DFT results

crystal  system  theory  result
gaseous ZnEt2(SMe2)  name: (dimethyl sulfide)diethylzinc  ωB97X-D3(BJ)  distance from central Zn to ligand C 1.974 Å; d(Zn–S) 2.691 Å; C–Zn–C angle 164 °; C–Zn–S valence angle 98 °
gaseous ZnMe2(OMe2)  name: (dimethyl ether)dimethylzinc  ωB97X-D3(BJ)  distance from central Zn to ligand C 1.963 Å; d(Zn–O) 2.349 Å; C–Zn–C angle 164 °; C–Zn–O valence angle 98 °
gaseous ZnMe2(py)  name: dimethyl(pyridine)zinc  ωB97X-D3(BJ)  distance from central Zn to ligand C 1.975 Å; d(Zn–N) 2.284 Å; C–Zn–C angle 158 °; C–Zn–N valence angle 101 °
protolytic ligand substitution of Zn(C₂H₅)₂(g) with CH₃CH(CH₃)OH(g) that produces Zn(CH₃CH(CH₃)O)(C₂H₅)(g) and releases C₂H₆(g)  -  ωB97X-D3(BJ)  reacting Zn-C bond length in reactant 1 1.96 Å; Mayer bond order of the reacting Zn-C bond in the first reactant 0.97; Zn partial charge in the first reactant (Hirshfeld scheme) 0.48 e; d(H–O) of the reacting bond in the second reactant 0.96 Å; Mayer bond order of the second reactant's reacting hydrogen–oxygen bond 0.98
gaseous ZnEtF⁺  doublet, cation of: ethylfluorozinc  ωB97X-D3(BJ)  distance from central Zn to ligand C 2.110 Å; d(Zn–F) 1.723 Å; C–Zn–F valence angle 177 °
gaseous ZnMe(hfac)  name: (hexafluoroacetylacetonato)(methyl)zinc  ωB97X-D3(BJ)  distance from central Zn to ligand C 1.941 Å; distance from central Zn to ligand O 1.984 Å; C–Zn–O valence angle 135 °; O–Zn–O angle 90 °
gaseous ZnEt(SMe)⁻  doublet, anion of: ethyl(methanethiolato)zinc  ωB97X-D3(BJ)  distance from central Zn to ligand C 2.048 Å; d(Zn–S) 2.319 Å; C–Zn–S valence angle 118 °
gaseous ZnMe2(NMe3)  name: dimethyl(trimethylamine)zinc  ωB97X-D3(BJ)  distance from central Zn to ligand C 1.974 Å; d(Zn–N) 2.306 Å; C–Zn–C angle 157 °; C–Zn–N valence angle 102 °